| crystal | space group | case | functional | energy cost of N2 loss within the random-phase approximation (RPA) [eV per molecule] |
|---|---|---|---|---|
| hafnium indium nitride (Hf2InN) | P6_3/mmc | reaction: release_N2 | the RPA on a reaction (on r2SCAN's orbitals) | 7.35 |